{"compound": "ZrS3 (zirconium trisulfide)", "space_group": "P21/m", "method": "r²SCAN+rVV10", "binding energy of the indirect exciton with the ions' screening [eV]": 0.1139, "binding energy of the lowest exciton with the ions' screening [eV]": 0.1139, "radius of the lowest exciton with the ions' screening [Å]": 7.0, "phonon energy under which nine tenths of the ions' screening lies [meV]": 44, "share by which the ions weaken the binding of the lowest exciton, be it direct or indirect [%]": 26}
{"compound": "Ga2Li2SiS6", "space_group": "Fdd2", "method": "r²SCAN+rVV10", "binding energy of the indirect exciton with the ions' screening [eV]": 0.1931, "binding energy of the lowest exciton with the ions' screening [eV]": 0.1931, "radius of the lowest exciton with the ions' screening [Å]": 5.1, "phonon energy under which nine tenths of the ions' screening lies [meV]": 66, "share by which the ions weaken the binding of the lowest exciton, be it direct or indirect [%]": 42}
{"compound": "rock-salt strontium telluride", "method": "r²SCAN+rVV10", "binding energy of the indirect exciton with the ions' screening [eV]": 0.0460, "binding energy of the lowest exciton with the ions' screening [eV]": 0.0460, "radius of the lowest exciton with the ions' screening [Å]": 16.9, "share by which the ions weaken the binding of the lowest exciton, be it direct or indirect [%]": 47, "phonon energy under which nine tenths of the ions' screening lies [meV]": 21}
{"compound": "beta-Hg3K2Ge2S8", "method": "r²SCAN+rVV10", "binding energy of the indirect exciton with the ions' screening [eV]": 0.0789, "binding energy of the lowest exciton with the ions' screening [eV]": 0.0789, "radius of the lowest exciton with the ions' screening [Å]": 11.1, "phonon energy under which nine tenths of the ions' screening lies [meV]": 52, "share by which the ions weaken the binding of the lowest exciton, be it direct or indirect [%]": 43}